According to r²SCAN+rVV10, monoclinic CdAs2O6 (space group C2/m) has an incompressibility of 61 GPa.